Simulation summary

r2SCAN+rVV10 predicts that tetragonal ThSnNTe2 (P4/nmm, tetragonal) has a mass per unit volume of 7.86 g/cc, an E_coh per atom of 4.85 eV atom⁻¹ and a N(EF) of 0.282 per eV per atom.
r2SCAN gives NaV2O4 (Pnma) a mass per unit volume of 4.50 g/cc, an E_hull (compound itself excluded from the hull) of -20 meV/atom, an E_coh per atom of 5.68 eV atom⁻¹ and a N(EF) of 0.30 per eV per atom.
r2SCAN predicts that rhombohedral PbBiAlTiO6 (R3m, rhombohedral) has a mass per unit volume of 8.13 g/cc, an E_hull (compound itself excluded from the hull) of 42 meV/atom and an E_coh per atom of 5.43 eV atom⁻¹.
r2SCAN predicts that monoclinic Be2B2O5 (C2/c, monoclinic) has a mass per unit volume of 2.34 g/cc, an E_hull (compound itself excluded from the hull) of 66 meV/atom and an E_coh per atom of 6.50 eV atom⁻¹.
r2SCAN predicts that tetragonal NaHg2InS4 (I-42m, tetragonal) has a mass per unit volume of 5.27 g/cc, an E_hull (compound itself excluded from the hull) of 47 meV/atom and an E_coh per atom of 2.64 eV atom⁻¹.
r2SCAN gives rhombohedral ordered K0.5Na0.5TaO3 (R3, rhombohedral) a mass per unit volume of 6.91 g/cc, an E_hull (compound itself excluded from the hull) of 14 meV/atom and an E_coh per atom of 6.39 eV atom⁻¹.
r2SCAN gives orthorhombic LiNb8O10 (Pmm2, orthorhombic) a mass per unit volume of 6.74 g/cc, an E_hull (compound itself excluded from the hull) of 58 meV/atom, an E_coh per atom of 6.63 eV atom⁻¹ and a N(EF) of 0.23 per eV per atom.
r2SCAN gives cubic Ti6AgAu (Pm-3, cubic) a mass per unit volume of 7.39 g/cc, an E_hull (compound itself excluded from the hull) of 31 meV/atom and a N(EF) of 0.93 per eV per atom.
r2SCAN predicts that monoclinic K17CuC18O18N18 (C2, monoclinic) has a mass per unit volume of 2.42 g/cc, an E_hull (compound itself excluded from the hull) of 20 meV/atom and an E_coh per atom of 5.14 eV atom⁻¹.
r2SCAN predicts that triclinic Ca16Si3BiSbTe7 (P1, triclinic) has a mass per unit volume of 3.90 g/cc, an E_hull (compound itself excluded from the hull) of 53 meV/atom and an E_coh per atom of 3.73 eV atom⁻¹.
r2SCAN gives orthorhombic AgHgVO4 (Imma, orthorhombic) a mass per unit volume of 6.97 g/cc, an E_hull (compound itself excluded from the hull) of 40 meV/atom and an E_coh per atom of 4.18 eV atom⁻¹.
r2SCAN predicts that monoclinic MgSc4Al6O16 (C2/m, monoclinic) has a mass per unit volume of 3.42 g/cc, an E_hull (compound itself excluded from the hull) of 40 meV/atom and an E_coh per atom of 6.60 eV atom⁻¹.
r2SCAN gives monoclinic CsSrDySe3 (P21/c, monoclinic) a mass per unit volume of 5.29 g/cc.
r2SCAN predicts that Cu2AuAl3O6 (P-3m1) has a mass per unit volume of 6.72 g/cc and an E_coh per atom of 5.47 eV atom⁻¹.
r2SCAN+rVV10 gives monoclinic KTlCS3 (Cc, monoclinic) a mass per unit volume of 4.04 g/cc, an E_hull (compound itself excluded from the hull) of 103 meV/atom and an E_coh per atom of 3.80 eV atom⁻¹.
r2SCAN+rVV10 predicts that orthorhombic BiIn2O2F5 (Cmc21, orthorhombic) has a mass per unit volume of 7.27 g/cc, an E_hull (compound itself excluded from the hull) of 54 meV/atom and an E_coh per atom of 4.23 eV atom⁻¹.